Within r²SCAN+rVV10, C3H8ON2 (Fdd2) is found to have an E_f of -0.3 eV atom⁻¹.
Within r2SCAN, BaPd (Cmcm) is found to have an intraband plasma frequency Ωp of 1.6 eV, an rms electron speed at EF of 0.46 ×10⁶ m/s, a N(EF) for both spins of 0.14 per eV per atom, a λ of 0.09, an electron–phonon transport coupling constant λtr of 0.09 and a λtr-weighted median phonon energy of 7.2 meV.